Calculations on the reactant complex of the gas-phase insertion ScCp2Cl + SiH2 → Sc(SiH2Cl)Cp2 (singlet) with ωB97X-D3(BJ) yield a length of the Sc–Cl bond that is cleaved in the reaction of 2.33 angstrom, a MBO(Sc–Cl) for the bond broken during the reaction of 1.04, a Sc–Si distance (bond formed in the reaction) of 2.65 angstrom, a bond order (Mayer) of the Sc–Si bond formed on going from reactants to products of 0.80, a Si–Cl distance (bond formed in the reaction) of 4.06 angstrom and a bond order (Mayer) of the Si–Cl bond formed on going from reactants to products of 0.00.